HfAuAl (F-43m) by LDA → softest optical mode frequency at q = 0 (negative if unstable) 169.7 cm-1
V₃Mo₃Al₂C₄ (P3̄m1) by PET-OMat-S (machine-learned potential) → softest optical mode frequency at q = 0 (negative if unstable) 65.87 cm-1
Ba₂LaRuO₆ (P1̄), biaxially strained by -0.5% in the (100) plane by MACE-MPA-0+D3(BJ) (machine-learned potential) (remark: not the ground state) → softest optical mode frequency at q = 0 (negative if unstable) 47.86 cm-1
CsAg₂RhF₆ (R3̄) by LDA → softest optical mode frequency at q = 0 (negative if unstable) 46.03 cm-1
ordered CuIn₀.₅Al₀.₅Se₂ (I4̄), biaxially strained by +0.75% in the (001) plane by SevenNet-l3i5+D3(BJ) (machine-learned potential) → softest optical mode frequency at q = 0 (negative if unstable) 50.13 cm-1
Ti₂GeO₆ (P3̄1m) by GGA-PBEsol → softest optical mode frequency at q = 0 (negative if unstable) -51.59 cm-1, average ε∞ 6.877, directionally averaged long-wavelength refractive index 2.623, birefringence Δn (ne − no) -0.360
TiIrZnAl (F4̄3m) by PET-OMat-S (machine-learned potential) → softest optical mode frequency at q = 0 (negative if unstable) 113.0 cm-1
PtAl₄ (R3̄m), cell parameters taken from NiAl₄ by HISS → softest optical mode frequency at q = 0 (negative if unstable) 101.3 cm-1